Calculated properties

With r2SCAN+rVV10, we obtain for the reaction BH3(g) + Cl* → BH2* + HCl(g) (exchange with a surface group; the two bonds swap partners) at a surface Sn atom next to Ge on Ge(001)-(2×1):Cl (lateral cell area of 2.56 nm²) (remark: not checked against measurements; the saddle covers only part of the step) an Ea (relative to the adsorbed state) of 0.79 eV, an apparent activation energy (TS relative to the separated reactants) of 0.19 eV and an energetic span δE, max(Ej − Ei) with state j after state i, desorption included of 0.84 eV.
Calculations on the reaction O-H* + O-Zr(NMe2)3* → (O)2Zr(NMe2)2* + HNMe2 (later ligand exchange; following O-H* + Zr(NMe2)4 → O-Zr(NMe2)3* + HNMe2; the grafted Zr is bonded to one O and one OH of the surface) on α-cristobalite SiO2(101) with 4.9 single silanols per nm² (1.63 nm² cell) with HSE06-D3(BJ)//r2SCAN+rVV10 with a ωB97M-V cluster correction (remark: r2SCAN+rVV10 missed its lab check on barriers; the starting surface has a lower form) yield an Ea of 0.09 eV, an activation barrier for the reverse reaction, starting from the adsorbed products of 1.22 eV and an overall barrier height including desorption, max(Ej − Ei) over all states i and later states j of 0.88 eV.
Calculations on the etch step F(g) → F (on the site's own Ge), with none of the surface's bonds parted (the first reaction of F• near the Ge-Ge back bond of (*Ge)2GeF2; once the site has reacted with 1 F2) on Ge(111) with a full layer of F, one on each top Ge atom (A = 1.25 nm² per surface cell) with r2SCAN+rVV10 (remark: this method missed its lab check on barriers; an adsorbed atom starts beneath the surface; another bond may react more easily; no saddle was found; semilocal DFT tends to lower or remove radicals' barriers) yield an activation barrier relative to the initial state of 0.00 eV.
Calculations on the ligand transfer F* + Si(CH3)4 → CH3* + SiF(CH3)3, which hands CH3 to the added Ga atom (originally bonded to 6 F) on GaF3(01-12) slab with one more GaF3 unit (A = 2.01 nm² per surface cell) with ωB97M-V//r2SCAN+rVV10 (remark: r2SCAN+rVV10 missed its lab check on barriers; a higher saddle may lie on the way; a surface atom is also pulled from its site; the barrier may be largely the molecule's release from another site; the saddle covers only part of the step; the saddle may be that of another motion) yield an activation energy Ea, referenced to the adsorbed state of 1.30 eV, an energy of the transition state relative to the isolated reactants of 0.35 eV and a reverse activation barrier relative to the adsorbed products of 2.54 eV.
Calculations on the reaction AsH2C(CH3)3(g) → AsHC(CH3)3* + H* (dissociative adsorption; AsHC(CH3)3 goes to the Ga atom and H to the P atom) at two bonded surface atoms (bare Ga and bare P) on clean (110)-oriented GaP surface (lateral cell size 1.25 nm²) with rev-vdW-DF2//r2SCAN+rVV10 (remark: r2SCAN+rVV10 missed its lab check on barriers) yield a forward barrier from the adsorbed state of 1.02 eV, a ΔE‡ relative to separated reactants of 0.10 eV and a reverse barrier of 1.11 eV.
Calculations on the reaction InMe3 → InMe2* + Me* (dissociative adsorption) on bare monoclinic ZrO2(-111) (lateral cell size 1.33 nm²) with RPBE//r2SCAN+rVV10 (remark: r2SCAN+rVV10 missed its lab check on barriers; the saddle may be that of another motion) yield a forward barrier from the adsorbed state of 0.20 eV, a ΔE‡ relative to separated reactants of 0.20 eV and a reverse barrier of 0.03 eV.
With RPBE//r2SCAN+rVV10, we obtain for the reaction O-Zr(NEtMe)3* + H2O → O-Zr(NEtMe)2(OH)* + HNEtMe (co-reactant's ligand exchange; following O-H* + Zr(NEtMe)4 → O-Zr(NEtMe)3* + HNEtMe; the grafted Zr is bonded to one O and two OH of the surface) on hydroxylated α-Al2O3(0001) with 15.3 bridging OH per nm² (lateral cell size 1.37 nm²) (remark: r2SCAN+rVV10 missed its lab check on barriers; a lower path may exist; the saddle covers only part of the step) a forward barrier from the adsorbed state of 0.55 eV, a ΔE‡ relative to separated reactants of 0.42 eV and an activation barrier for the reverse reaction, starting from the adsorbed products of 0.61 eV.
Calculations on the etch step *InF + *O + HF(g) + HF(g) → *InF-F + *O-H + HF(g) (HF splitting its H-F bond over InF and O, with a second HF as the proton's relay) on fluorinated bixbyite In2O3(111) surface with 3.4 bridging F/nm² (at a site with one In that starts bonded to O at 2.15, O at 2.16, O at 2.20, O at 2.25, O at 2.27 and F at 2.28 Å, 1.78 nm² cell) with r2SCAN+rVV10 (remark: not checked against measurements; a barrierless path may exist; a higher saddle may lie on the way; a lower path may exist; no saddle was found) yield an energy barrier measured from the path's initial state of 0.98 eV.
With ωB97M-V//r2SCAN+rVV10, we obtain for the etch step SF4(g) → F (on 1 Zn) + SF3 (on 1 S and 1 Zn) (SF4 breaking its S-F bond) on zinc-blende-structure ZnS(110), clean (A = 1.22 nm² per surface cell) (remark: not checked against measurements) an activation energy Ea, referenced to the adsorbed state of 1.58 eV, an energy of the transition state relative to the isolated reactants of 0.98 eV, a reverse barrier of 0.97 eV and a max_(i<j) (Ej − Ei) along the reaction path of 1.58 eV.
With HSE06-D3(BJ)//r2SCAN+rVV10, we obtain for the reaction AlCl3(g) → AlCl2* + Cl* (dissociative adsorption; AlCl2 goes to the N atom and Cl to the In atom) at two top atoms that face each other across a trough (bare In and bare N) on InN(10-10) surface without adsorbates (lateral cell area of 1.61 nm²) (remark: r2SCAN+rVV10 missed its lab check on barriers) an Ea (relative to the adsorbed state) of 0.46 eV, an apparent activation energy (TS relative to the separated reactants) of -3.61 eV and a reverse barrier of 0.54 eV.
With r2SCAN+rVV10, we obtain for the ligand transfer Cl* + HBr → Br* + HCl, which hands Br to a top Hf atom (originally bonded to 4 O and 3 Cl) on m-HfO2(-111) chlorinated to 9.2 Cl per nm² (A = 1.31 nm² per surface cell) (remark: this method missed its lab check on barriers; a lower path may exist; includes the strain of a crowded layer) an activation energy Ea, referenced to the adsorbed state of 1.51 eV, an energy of the transition state relative to the isolated reactants of 1.29 eV and a highest overall barrier between any state and a later state, with the desorption step counted of 1.51 eV.
Calculations on the reaction O-H* + SiH3(NiPr2) → O-SiH3* + HNiPr2 (first ligand exchange) on GaAs(110), with one OH on each top Ga and one H on each top As (1.35 nm² cell) with RPBE//r2SCAN+rVV10 (remark: r2SCAN+rVV10 missed its lab check on barriers) yield an Ea (relative to the adsorbed state) of 0.87 eV, an apparent activation energy (TS relative to the separated reactants) of 1.17 eV, an Ea,rev (from adsorbed products) of 1.25 eV and an energetic span δE, max(Ej − Ei) with state j after state i, desorption included of 1.17 eV.
With rev-vdW-DF2//r2SCAN+rVV10, we obtain for the reaction SiHCl3 → SiHCl2* + Cl* (dissociative adsorption) on bare TiN(100) (1.16 nm² cell) (remark: r2SCAN+rVV10 missed its lab check on barriers) an Ea (relative to the adsorbed state) of 0.36 eV, an apparent activation energy (TS relative to the separated reactants) of -1.30 eV and a reverse barrier of 0.23 eV.
Calculations on the reaction NH3(g) → NH2* + H* (dissociative adsorption) at two bonded surface atoms (bare C and bare C) on otherwise H-passivated C(110) diamond surface (lateral cell area of 1.07 nm²) with rev-vdW-DF2//r2SCAN+rVV10 (remark: r2SCAN+rVV10 missed its lab check on barriers) yield an Ea (relative to the adsorbed state) of 1.10 eV, an apparent activation energy (TS relative to the separated reactants) of 0.86 eV and a reverse barrier of 2.73 eV.
With HSE06-D3(BJ)//r2SCAN+rVV10 with a CCSD(T) cluster correction, we obtain for the reaction N-H* + SiHMe(OEt)2 → N-SiHMe(OEt)* + EtOH (first ligand exchange) on β-Si3N4(0001) with respective NH2 and NH surface densities of 6.0 and 6.0 nm⁻² (lateral cell size 1.50 nm²) (remark: r2SCAN+rVV10 missed its lab check on barriers; a higher saddle may lie on the way) a forward barrier from the adsorbed state of 1.42 eV, a ΔE‡ relative to separated reactants of 0.68 eV, an activation barrier for the reverse reaction, starting from the adsorbed products of 0.85 eV and an overall barrier height including desorption, max(Ej − Ei) over all states i and later states j of 1.42 eV.
With RPBE//r2SCAN+rVV10, we obtain for the etch step (*O)2Si(OH)2 + H2O(g) → (*O)Si(OH)3 + *OH (H2O breaking the Si-O back bond, with a neighbouring group of the surface as the proton's relay; once the site has reacted with 1 H2O) on amorphous Si2N2O terminated with 1.7 NH2, 3.4 OH and 3.4 NH groups per nm² (initial d(Si-O) = 1.60, 1.63, 1.63, 1.63 Å at the reacting Si, 1.63 Å bond broken, cell area 1.18 nm²) (remark: r2SCAN+rVV10 missed its lab check on barriers; its edge-sharing tetrahedra may be unusually reactive; one patch of a glass that a learned potential made; one site of one small amorphous model; the surface is metastable, as it has a lower form) a forward barrier from the adsorbed state of 1.24 eV, an E(TS) − E(separated reactants) of 0.81 eV, a reverse barrier from an intermediate of 1.21 eV and an effective activation energy Ea,eff (greatest rise from any state to any later state) of 1.24 eV.
Calculations on the ligand transfer O* + COCl2 → O-COCl* + Cl*, which hands Cl to a top Sn atom (originally bonded to 5 O) on SnO2 (rutile, P4₂/mnm, clean (110) surface) (A = 1.29 nm² per surface cell) with HSE06-D3(BJ)//r2SCAN+rVV10 (remark: not checked against measurements; sensitive to the slab's thickness) yield an activation energy Ea, referenced to the adsorbed state of 0.24 eV, an energy of the transition state relative to the isolated reactants of -0.82 eV and a reverse barrier of 2.16 eV.
With HSE06-D3(BJ)//r2SCAN+rVV10, we obtain for the ligand transfer F* + AlCl(CH3)2 → Cl* + AlF(CH3)2, which hands Cl to a top Zn atom (originally bonded to 5 F; already with 1 Cl in place of as many F) on ZnF2 surface with (110) orientation (A = 1.65 nm² per surface cell) (remark: r2SCAN+rVV10 missed its lab check on barriers; a higher saddle may lie on the way; a lower path may exist; other bonds change too) an activation barrier relative to the initial state of 0.42 eV, an energy of the transition state relative to the isolated reactants of -1.64 eV and a reverse activation barrier relative to the adsorbed products of 0.04 eV.
With RPBE//r2SCAN+rVV10, we obtain for the ligand transfer F* + AlCl(CH3)2 → Cl* + AlF(CH3)2, which hands Cl to a top Al atom (originally bonded to 5 F; already with 1 Cl in place of as many F) on (01-12) surface of α-AlF3 at its pentacoordinate site (A = 1.92 nm² per surface cell) (remark: r2SCAN+rVV10 missed its lab check on barriers; a lower path may exist; other bonds change too; the products lie above the transition state; the saddle covers only part of the step; the saddle may be that of another motion) an activation barrier relative to the initial state of 0.48 eV and an energy of the transition state relative to the isolated reactants of 0.23 eV.
Calculations on the reaction Ge-Se + H2O → Ge-OH + H-Se of one molecule with one Ge-Se bond in non-crystalline GeSe (for cleavage of one representative 2.37 Å bond between the attacked Ge, bound to 2 Se and 2 Ge, and the leaving Se, bridging 2 Ge at 107°) with rev-vdW-DF2 on r2SCAN+rVV10 geometries (remark: barely checked against measurements; a learned potential made the glass; other bonds change too; probably about 0.2 eV too low, to judge by coupled cluster on molecules; the highest of 2 saddles; includes the molecule's move from another atom, where it may react more easily) yield an ETS − E(lowest state of the molecule beside the bond) of 0.95 eV.
With r2SCAN on r2SCAN+rVV10 geometries, we obtain for the reaction Ta-O + H2S → Ta-SH + H-O of one molecule with one Ta-O bond in amorphous Ta2O5 (at one 1.94 Å bond picked for a low product, with the attacked Ta bonded to 6 O, and the leaving O to 2 Ta at an angle of 133° to the bond) (remark: barely checked against measurements; a learned potential made the glass; other bonds change too; probably about 0.2 eV too low, to judge by coupled cluster on molecules; the search is unsure in glasses with a metal; includes the molecule's move from another atom, where it may react more easily; the attacked bond doesn't fully break; a higher saddle may lie on the way) an ETS − E(lowest state of the molecule beside the bond) of 3.60 eV.
With r2SCAN+rVV10, we obtain for the reaction Hf-O + H2 → Hf-H + H-O of one molecule with one Hf-O bond in amorphous Hf2Si2O5N2 (at one 2.11 Å bond picked as typical, with the attacked Hf bonded to 4 O and 2 N, and the leaving O to 1 Si and 2 Hf at angles of 97° and 100° to the bond) (remark: barely checked against measurements; a learned potential made the glass; other bonds change too; probably about 0.2 eV too low, to judge by coupled cluster on molecules; the search is unsure in glasses with a metal; includes the molecule's move from another atom, where it may react more easily) an ETS − E(lowest state of the molecule beside the bond) of 2.22 eV.
Calculations on the reaction Si-H* + InMe2(dmp) → Si-InMe(dmp)* + CH4 (ligand exchange on a hydrogen-ended surface; dmp = 3-dimethylaminopropyl) on H/Si(100)-(2×1) with one H at each end of every dimer (lateral cell size 1.18 nm²) with r2SCAN+rVV10 (remark: not checked against measurements) yield a forward barrier from the adsorbed state of 1.23 eV, a ΔE‡ relative to separated reactants of 0.68 eV and an activation barrier for the reverse reaction, starting from the adsorbed products of 2.02 eV.
With rev-vdW-DF2//r2SCAN+rVV10, we obtain for the reaction H2O → OH* + H* (dissociative adsorption) on adsorbate-free InAs(110) (lateral cell area of 1.57 nm²) (remark: r2SCAN+rVV10 missed its lab check on barriers) an Ea (relative to the adsorbed state) of 1.48 eV, an apparent activation energy (TS relative to the separated reactants) of 0.76 eV and a reverse barrier of 0.46 eV.
With HSE06-D3(BJ)//r2SCAN+rVV10, we obtain for the reaction InMe2* → InMe* + Me* (further dissociation; following InMe3 → InMe2* + Me*; the grafted In is bonded to two O of the surface) on bare wurtzite ZnO(10-10) (1.34 nm² cell) (remark: not checked against measurements) an Ea of 0.87 eV.
With r2SCAN+rVV10, we obtain for the reaction SiH3(NiPr2) → SiH3* + NiPr2* (dissociative adsorption) on bare Ta(110) (1.23 nm² cell) (remark: this method missed its lab check on barriers; a barrierless path may exist; a lower path may exist) an Ea (relative to the adsorbed state) of 0.20 eV and an apparent activation energy (TS relative to the separated reactants) of -2.77 eV.
With r2SCAN+rVV10, we obtain for the ligand transfer F* + Si(CH3)4 → CH3* + SiF(CH3)3, which hands CH3 to a top Y atom (originally bonded to 3 O and 3 F) on fluorinated (111) surface of cubic bixbyite Y2O3, 3.1 F atoms/nm² (A = 1.94 nm² per surface cell) (remark: this method missed its lab check on barriers; the reagent may bind far more strongly at the surface's O) an activation energy Ea, referenced to the adsorbed state of 2.85 eV and a highest overall barrier between any state and a later state, with the desorption step counted of 2.85 eV.
With PBE0-D3(BJ) on r2SCAN+rVV10 geometries, we obtain for the reaction Si-O + NH3 → Si-NH2 + H-O of one molecule with one Si-O bond in non-crystalline CaMgSi2O6 (at one 1.6 Å bond picked as typical, with the attacked Si bonded to 4 O, and the leaving O to 1 Si, 1 Mg and 1 Ca at angles of 118° and 144° to the bond) (remark: barely checked against measurements; a learned potential made the glass; other bonds change too; probably about 0.2 eV too low, to judge by coupled cluster on molecules; the search is unsure in glasses with a metal; includes the molecule's move from another atom, where it may react more easily; leaves out any barrier to the bond's final parting) an ETS − E(lowest state of the molecule beside the bond) of 1.45 eV.
With r2SCAN+rVV10, we obtain for the reaction Sn-O + NH3 → Sn-NH2 + H-O of one molecule with one Sn-O bond in amorphous ZnSnO3 (at one 2.03 Å bond picked as typical, with the attacked Sn bonded to 6 O, and the leaving O to 1 Zn and 2 Sn at angles of 106° and 128° to the bond) (remark: barely checked against measurements; a learned potential made the glass; other bonds change too; probably about 0.2 eV too low, to judge by coupled cluster on molecules; the search is unsure in glasses with a metal; includes the molecule's move from another atom, where it may react more easily; a higher saddle may lie on the way) an ETS − E(lowest state of the molecule beside the bond) of 1.27 eV.
Calculations on the etch step *PH2 + *PH → *P + PH3(g) (PH3 forming from PH2 and a neighbouring PH; once the site has reacted with 3 HCl) on clean (110) surface of InP (A = 1.47 nm² per surface cell) with HSE06-D3(BJ)//r2SCAN+rVV10 (remark: not checked against measurements; a higher saddle may lie on the way; the initial surface may have a lower form; the reference surface relaxed to a lower form; the saddle covers only a later part of the step) yield an activation barrier relative to the initial state of 0.55 eV.
Calculations on the ligand transfer O* + COF2 → O-COF* + F*, which hands F to a top Ti atom (originally bonded to 5 O) on TiO2 (rutile, P4₂/mnm, clean (110) surface) (A = 1.15 nm² per surface cell) with HSE06-D3(BJ)//r2SCAN+rVV10 (remark: not checked against measurements; sensitive to the slab's thickness) yield an activation energy Ea, referenced to the adsorbed state of 1.00 eV, an energy of the transition state relative to the isolated reactants of -0.22 eV and a reverse barrier of 2.15 eV.
Calculations on the etch step (*Si)3CH + HF(g) → (*Si)3CF + H2(g) (HF replacing H) on 4H-SiC(000-1) with a single hydrogen atom chemisorbed on each first-layer C atom (0.98 nm² slab model) with rev-vdW-DF2//r2SCAN+rVV10 (remark: r2SCAN+rVV10 missed its lab check on barriers; on the hexagonally stacked one of this polytype's two terraces) yield a forward barrier from the adsorbed state of 3.68 eV, an E(TS) − E(separated reactants) of 3.52 eV and an Ea,rev (from adsorbed products) of 2.33 eV.